We ran DD-PBE0 on the F-for-O substitution in amorphous In-Zn oxide with 2 In to every 1 Zn (for E_F at the conduction band minimum and ½F2 and ½O2 reservoirs, at the oxygen site formerly bound to zinc at 2.07 and 2.10 Å and indium at 2.17 and 2.32 Å) (remark: a learned potential made the glass; not checked against measurements; one site in one model; includes a lasting rearrangement of the glass) and found that its energy of formation for charge state -1 is 1.00 eV. We ran r2SCAN+rVV10 on the reaction Mo(CO)6 → Mo(CO)5* + CO* at a full inhibitor layer of benzotriazole (bound by benzotriazole → C6H5N3*; 2.0 per nm²) on clean (110) surface of tungsten (lateral cell area: 1.48 nm²) (remark: not checked against measurements; from a constrained structure, not a true saddle) and found that its apparent activation energy relative to the separated reactants is -1.18 eV and its inhibitor-induced shift in transition-state energy (inhibited minus uninhibited surface, each at its best site) is 4.42 eV. When the reaction Si-CH3 + H2 → Si-H + CH4 of one molecule with one Si-CH3 bond in low-k organosilicate glass (SiCOH) with a 1:1 CH3:Si ratio (Si22C22O33H66 supercell) (attack on Si bonded to 3 O and 1 C, cleaving one typical 1.84 Å bond to C that carries 3 H and 1 Si, at 111°, 111° and 111° to that bond) is calculated with r2SCAN+rVV10 (remark: this method missed its lab check on reaction energies; the glass is a bond-switching model), the reaction free energy (25 °C, 1 bar of each gas, by-product in the gas phase) is 0.05 eV, the reaction free energy (400 °C, 1 bar of each gas, by-product in the gas phase) is 0.01 eV and the reaction free energy (900 °C, 1 bar of each gas, by-product in the gas phase) is 0.02 eV. We ran rev-vdW-DF2 on the reaction Ru(C6H6)* + O* → Ru* + cyclo[CH(O)CHCHCHCHCH]* on Ru(10-15) (remark: this method missed its lab check; the saddle is only one stage's, and another may be higher; DFT didn't follow the whole path) and found that its reaction barrier referenced to the separately adsorbed reactants is 2.28 eV. When the reaction RuCp2 → C10H9Ru* + H* (by C-H scission; RuCp2 = bis(cyclopentadienyl)ruthenium) on TiN(111) ending in a complete oxygen layer at the would-be nitrogen sites, with every third O atom bonded to H (lateral cell area: 0.93 nm²) is calculated with optB88-vdW//r2SCAN+rVV10 (remark: not checked against measurements), the reaction energy from the separated reactants to the adsorbed products is 0.96 eV. We ran B2GP-PLYP-D3(BJ)//ωB97X-D3(BJ) on the gas-phase ion-pair formation e⁻ + SeCl(OiPr) → Se(OiPr)⁺ + Cl⁻ + e⁻ (remark: not checked against measurements) and found that its thermodynamic threshold (T = 0 K) is 7.34 eV. When gaseous PtBr4 (name: platinum tetrabromide) is calculated with ωB97M-V//ωB97X-D3(BJ) (remark: a ground state's spin is unsure), the cation relaxation energy (E_relaxed − E_neutral geometry) is -0.22 eV and the energy change of the anion on relaxation from the neutral geometry is -0.15 eV. When the gas-phase dissociative ionization e⁻ + RuMeF3 → RuMeF2 + F⁺ + 2 e⁻ is calculated with ωB97M-V//ωB97X-D3(BJ) (remark: not checked against measurements; a ground state's spin is unsure), the thermodynamic threshold (T = 0 K) is 20.67 eV.